Simulation summary

Calculations on In₂HgO₄ [Fd3̄m, no. 227] with DD-r²SCANH with spin-orbit coupling yield an offset of the lowest direct gap above the band gap computed with DD-r²SCANH of 0.08 eV. With HSE06, we obtain for strontium lanthanum gallate (SrLaGaO₄) [Cmcm, no. 63] a formation energy of -2.8 eV per atom. Calculations on Bi₆Ca₄O₁₃ [Amm2, no. 38] with HSE06, with r²SCAN's spin-orbit correction yield a calculated bandgap of the photodiode absorber of 2.78 eV. Calculations on indium sulfide iodide (InSI) [I4₁/a, no. 88] with HSE06 yield a total magnetic moment per atom of 0.0 μB per atom. Calculations on Sn₂Ti₆O [I4/mmm, no. 139] with r²SCAN yield a bulk modulus of 132 GPa. With r²SCAN, we obtain for the HgPd₃Hf₂(110) surface [P4mm, no. 99] a work function φ of 4.4 eV. Calculations on InTl₃Na₆ [P2₁/m, no. 11] with r²SCAN yield a root-mean-square Fermi speed ⟨v_F²⟩^(1/2) of 4.85 10⁵ m/s, a plasma frequency ωp along a of 2.34 eV, an ωp (E ∥ b) of 3.84 eV and an ωp,c of 2.56 eV. Calculations on YBa₂F₇ [C2/c, no. 15] with r²SCAN yield a volume of 15 Å^3/atom. With r²SCAN, we obtain for the (103) surface of BiSc3Te2 [Immm] a work function φ of 3.5 eV. Calculations on actinium oxychloride (AcOCl) [P4/nmm, no. 129] with HSE06 yield a calculated Eg of 5.8 eV. Calculations on Ti4NbC4 [C2/m] with r²SCAN yield an electrical resistivity of a square nanowire 8 nm wide at 300 K (r2SCAN) of 35.7 μΩ-cm. With r²SCAN, we obtain for Ag4GeO4 [P42/n] a κL along the highest-κ direction at 300 K (r2SCAN, BTE) of 0.97 W/m-K. Calculations on PtHf₃C [Cmcm, no. 63] with r²SCAN yield a shear modulus of 94 GPa and a Young modulus of 240 GPa. With r²SCAN+U, we obtain for MgTiVP₃O₁₂ [R3c, no. 161] a ρ_calc of 3.13 g cm⁻³ and a formation energy ΔEcp relative to the most competing phases of 9 meV/atom. Calculations on the Ba₃Si₄P₆(011) surface [P2₁/m, no. 11] with r²SCAN+rVV10 yield an E_surf of 0.7 J/m^2. Calculations on LiBa2Ir [R3m] with r²SCAN+rVV10 yield a bulk modulus of 19 GPa.